DFT results

HSE06 ΔSCF gives an O atom (bonded to 1 H at 1.03 Å, 1 Si at 1.65 Å and 1 Ga at 1.94 Å; bonded to the added H; 1.8 Å into the amorphous SiO2 from the interface at the N face (000-1) of GaN) at interstitial H (charge +1; 2.4 Å into the amorphous SiO2 from the interface at the N face (000-1) of GaN) in a stack of SiO2 on the polar planes of GaN (remark: atoms' shifts narrowly missed their lab check; one small model of the interface) a core-level O 1s binding-energy shift (relative to the mean line inside the amorphous SiO2 without the defect) of 1.74 eV.